Calculated properties

β-Si3N4(0001) with 6.0 NH2 and 6.0 NH per nm², band of the wag of NH2 bonded to Hf and N (mixed with the N-N stretch of NH2 bonded to Hf and N; one mode per cell) at the reacting site after the step N-HfCl3* + N2H4 → N-HfCl2(NHNH2)* + HCl (earlier: HfCl4 binds at N-H and loses Cl as HCl), 1.5 nm² cell / r2SCAN+rVV10 (remark: such values missed their lab check in r2SCAN+rVV10; the product may have lower forms) / harmonic wavenumber: 897 cm-1 / harmonic wavenumber with D in place of H: 716 cm-1
α-cristobalite SiO2(101) slab bearing 4.9 single silanols (≡Si-OH) per square nanometer of surface, band of the Si-O stretch of OH bonded to Si (mixed with the motion of the slab's own bonds; 5 modes per cell) at the reacting site after the step O-SiMe3* + Si2Cl6 → O-Si(SiCl3)Cl2* + SiMe3Cl (earlier: SiMe3(NMe2) binds at O-H and loses NMe2 as HNMe2; SiCl3 = trichlorosilyl), 1.6 nm² supercell / r2SCAN+rVV10 (remark: such values missed their lab check in r2SCAN+rVV10; the product may have lower forms) / harmonic wavenumber (intensity-weighted mean): 963 cm-1 / harmonic wavenumber with D in place of H: 937 cm-1
hydroxylated monoclinic HfO2(-111), with 2.3 terminal OH and 2.3 bridging OH per nm², band of the bend of OH bonded to Hf (one mode per cell) at the reacting site before the step O-H* + GaEt3 → O-GaEt2* + C2H6, 1.3 nm² cell / r2SCAN+rVV10 (remark: such values missed their lab check in r2SCAN+rVV10) / harmonic wavenumber: 689 cm-1
(2×1)-reconstructed Si(100) surface with each dimer atom capped by a single H, band of the C-H stretch of CH bonded to two C and Si (one mode per cell) at the reacting site after the step Si-H* + CoCp2 → Si-C5H5* + CoH(C5H5), 1.2 nm² supercell / PBEsol (remark: the product may have lower forms) / harmonic wavenumber: 2982 cm-1